Calculated properties

At the r²SCAN with HSE06 band edges level, Mo vacancy in In6MoO12 [R-3] shows a number of singly occupied orbitals in the +4 charge state of 0.00, a number of singly occupied orbitals in the +3 charge state of 1, a number of singly occupied orbitals in the +2 charge state of 0.00, a number of singly occupied orbitals in the 0 charge state of 0.00, a number of singly occupied orbitals in the -1 charge state of 1 and a number of singly occupied orbitals in the -2 charge state of 0.00. At the r²SCAN+rVV10 with HSE06 band edges level, an Au-for-Mo substitution in 2H-MoS₂ shows a number of singly occupied orbitals in the +1 charge state of 0.00, a number of singly occupied orbitals in the 0 charge state of 1 and a number of singly occupied orbitals in the -2 charge state of 1. According to r²SCAN with HSE06 band edges, Sb on Ge's site in MgGeN2 [Cm] (site 2a at 0.5 0 0.51) (remark: further charges may be stable) has a number of singly occupied orbitals in the +1 charge state of 0.00 and a number of singly occupied orbitals in the 0 charge state of 1. At the r²SCAN with HSE06 band edges level, a Cu-for-Si substitution in 3C-SiC [#216] shows a number of singly occupied orbitals in the +1 charge state of 0.00, a number of singly occupied orbitals in the 0 charge state of 3, a number of singly occupied orbitals in the -1 charge state of 2 and a number of singly occupied orbitals in the -2 charge state of 1. According to r²SCAN with HSE06 band edges, a Cl interstitial in cubic diamond (C) has a number of singly occupied orbitals in the +1 charge state of 0.00, a number of singly occupied orbitals in the 0 charge state of 1 and a number of singly occupied orbitals in the -1 charge state of 0.00. At the r²SCAN with HSE06 band edges level, a C-for-N substitution in monoclinic BaSi₇N₁₀ [#7] (site 2a at 0.46 0.46 0.15) (remark: further charges may be stable) shows a number of singly occupied orbitals in the 0 charge state of 1 and a number of singly occupied orbitals in the -1 charge state of 0.00. At the r²SCAN with HSE06 band edges level, the Si self-interstitial in γ-Y₂Si₂O₇ (remark: further charges may be stable) shows a number of singly occupied orbitals in the +4 charge state of 0.00, a number of singly occupied orbitals in the +2 charge state of 0.00, a number of singly occupied orbitals in the +1 charge state of 1, a number of singly occupied orbitals in the 0 charge state of 0.00 and a number of singly occupied orbitals in the -2 charge state of 0.00. According to r²SCAN with HSE06 band edges, the O vacancy in t-LaVO₄ (remark: further charges may be stable) has a number of singly occupied orbitals in the +2 charge state of 0.00, a number of singly occupied orbitals in the +1 charge state of 1 and a number of singly occupied orbitals in the 0 charge state of 0.00. At the r²SCAN+rVV10 with HSE06 band edges level, a N-for-Se substitution in orthorhombic CsErZnSe₃ [#63] (site 4c at 0 0.95 0.25) (remark: further charges may be stable) shows a number of singly occupied orbitals in the 0 charge state of 1 and a number of singly occupied orbitals in the -1 charge state of 0.00. According to r²SCAN with HSE06 band edges, a Zn-for-Mg substitution in hexagonal MgCN₂ [#194] has a number of singly occupied orbitals in the 0 charge state of 0.00 and a number of singly occupied orbitals in the -1 charge state of 1. At the r²SCAN with HSE06 band edges level, Lu on the Ba site in rhombohedral Ba₃Lu₄O₉ [#155] (site 3a at 0 0 0) (remark: The perfect crystal gains by a distortion that a defect or a carrier set off in another calculation, so it is probably unstable at 0 K, and these numbers are for the undistorted form; From another starting structure this defect rearranged the whole cell, so a lower form exists, its energies are upper limits, and its levels may be wrong) shows a number of singly occupied orbitals in the +1 charge state of 0.00 and a number of singly occupied orbitals in the 0 charge state of 1. At the r²SCAN with HSE06 band edges level, a F-for-O substitution in monoclinic Ga₂Si₂O₇ [#14] (site 4e at 0.3 0.51 0.15) shows a number of singly occupied orbitals in the +1 charge state of 0.00, a number of singly occupied orbitals in the 0 charge state of 1 and a number of singly occupied orbitals in the -1 charge state of 0.00. At the r²SCAN with HSE06 band edges level, the Cd vacancy in trigonal Mg₂CdO₃ [#164] shows a number of singly occupied orbitals in the +2 charge state of 0.00, a number of singly occupied orbitals in the -1 charge state of 1 and a number of singly occupied orbitals in the -2 charge state of 0.00. According to r²SCAN with HSE06 band edges, the B vacancy in triclinic Pb₂B₂O₅ [#1] (site 1a at 0.49 0.86 0.39) (remark: further charges may be stable) has a number of singly occupied orbitals in the +2 charge state of 1, a number of singly occupied orbitals in the +1 charge state of 0.00, a number of singly occupied orbitals in the -1 charge state of 0.00 and a number of singly occupied orbitals in the -3 charge state of 0.00. At the r²SCAN with HSE06 band edges level, the O vacancy in orthorhombic TeO₂ [#43] (remark: further charges may be stable) shows a number of singly occupied orbitals in the +2 charge state of 0.00, a number of singly occupied orbitals in the +1 charge state of 1 and a number of singly occupied orbitals in the 0 charge state of 0.00. At the r²SCAN with HSE06 band edges level, a Cl-for-O substitution in hexagonal YScO₃ [#185] (site 6c at 0.36 0 0.44) (remark: further charges may be stable) shows a number of singly occupied orbitals in the +1 charge state of 0.00 and a number of singly occupied orbitals in the 0 charge state of 1. At the r²SCAN with HSE06 band edges level, the In self-interstitial in hexagonal In₃PO₄ [#173] shows a number of singly occupied orbitals in the +1 charge state of 0.00 and a number of singly occupied orbitals in the 0 charge state of 1. At the r²SCAN with HSE06 band edges level, an Al-for-Ti substitution in orthorhombic NaCuTiS₃ [#62] (remark: further charges may be stable) shows a number of singly occupied orbitals in the 0 charge state of 1 and a number of singly occupied orbitals in the -1 charge state of 0.00. According to r²SCAN+rVV10 with HSE06 band edges, an O-for-As substitution in cubic Ga₄Sb₃As [#215] has a number of singly occupied orbitals in the +1 charge state of 0.00, a number of singly occupied orbitals in the 0 charge state of 1 and a number of singly occupied orbitals in the -1 charge state of 0.00. At the r²SCAN with HSE06 band edges level, a Si-for-Sb substitution in trigonal BaNbSbO₆ [#163] (remark: further charges may be stable) shows a number of singly occupied orbitals in the 0 charge state of 1 and a number of singly occupied orbitals in the -1 charge state of 0.00. At the r²SCAN with HSE06 band edges level, a Mg-for-La substitution in rhombohedral La₆MoO₁₂ [#148] shows a number of singly occupied orbitals in the +2 charge state of 1, a number of singly occupied orbitals in the +1 charge state of 0.00 and a number of singly occupied orbitals in the -1 charge state of 0.00. According to r²SCAN with HSE06 band edges, interstitial H in La2Ta3O8S2 [Pnnm] has a number of singly occupied orbitals in the +1 charge state of 0.00, a number of singly occupied orbitals in the 0 charge state of 1 and a number of singly occupied orbitals in the -1 charge state of 0.00. According to r²SCAN with HSE06 band edges, a Si-for-Ga substitution in monoclinic SrGa₂O₄ [#14] (site 4e at 0.22 0.56 0.37) (remark: further charges may be stable) has a number of singly occupied orbitals in the +1 charge state of 0.00 and a number of singly occupied orbitals in the 0 charge state of 1. According to r²SCAN+rVV10 with HSE06 band edges, Cu on the La site in hexagonal La₃CuSiSe₇ [#173] (remark: further charges may be stable) has a number of singly occupied orbitals in the 0 charge state of 0.00, a number of singly occupied orbitals in the -1 charge state of 1 and a number of singly occupied orbitals in the -2 charge state of 0.00. According to r²SCAN with HSE06 band edges, Pd on the Li site in orthorhombic Li₂PdO₂ [#71] has a number of singly occupied orbitals in the +1 charge state of 0.00, a number of singly occupied orbitals in the 0 charge state of 1 and a number of singly occupied orbitals in the -1 charge state of 0.00. According to r²SCAN with HSE06 band edges, a F-for-O substitution in orthorhombic BaTiO₃ [#20] (site 4b at 0 0.52 0.25) (remark: further charges may be stable) has a number of singly occupied orbitals in the +1 charge state of 0.00 and a number of singly occupied orbitals in the 0 charge state of 1. At the r²SCAN with HSE06 band edges level, the Mg self-interstitial in monoclinic Mg₂NbN₃ [#15] (remark: further charges may be stable) shows a number of singly occupied orbitals in the +2 charge state of 0.00 and a number of singly occupied orbitals in the +1 charge state of 1. At the r²SCAN+rVV10 with HSE06 band edges level, a Mo-for-Sb substitution in triclinic CsSbH₂Cl₈ [#2] shows a number of singly occupied orbitals in the +1 charge state of 0.00, a number of singly occupied orbitals in the 0 charge state of 1 and a number of singly occupied orbitals in the -1 charge state of 2. At the r²SCAN with HSE06 band edges level, F on O's site in Lu(SeO3)F [P21/m] (site 2e at 0.08 0.25 0.47) shows a number of singly occupied orbitals in the +1 charge state of 0.00, a number of singly occupied orbitals in the 0 charge state of 1 and a number of singly occupied orbitals in the -1 charge state of 0.00. According to r²SCAN+rVV10 with HSE06 band edges, the In vacancy in trigonal InSiSe₃ [#162] (remark: further charges may be stable) has a number of singly occupied orbitals in the +3 charge state of 0.00, a number of singly occupied orbitals in the +1 charge state of 0.00, a number of singly occupied orbitals in the -1 charge state of 0.00, a number of singly occupied orbitals in the -2 charge state of 1 and a number of singly occupied orbitals in the -3 charge state of 0.00. According to r²SCAN with HSE06 band edges, an Al-for-Ti substitution in Ruddlesden–Popper Sr₃Ti₂O₇ has a number of singly occupied orbitals in the +1 charge state of 0.00, a number of singly occupied orbitals in the 0 charge state of 1 and a number of singly occupied orbitals in the -1 charge state of 0.00. According to r²SCAN with HSE06 band edges, a K-for-Ba substitution in 1:2 ordered perovskite Ba₃MgNb₂O₉ (site 2d at 1/3 2/3 0.33) has a number of singly occupied orbitals in the +1 charge state of 0.00, a number of singly occupied orbitals in the 0 charge state of 1 and a number of singly occupied orbitals in the -1 charge state of 0.00.